1. half-Heusler MgPtSb(111), slab: large: BEEF-vdW, on RPBE's structures ΔE_ads of Cl* (DFT, BEEF-vdW) -1.80 eV
2. Al₄IrZn₂(111) (Cmcm, #63), slab: large: BEEF-vdW, on RPBE's structures ΔE_ads of Cl* (DFT, BEEF-vdW) -1.65 eV, E_ads of OH (BEEF-vdW) -1.64 eV, chlorine adsorption energy minus OH adsorption energy calculated with the BEEF-vdW functional -0.01 eV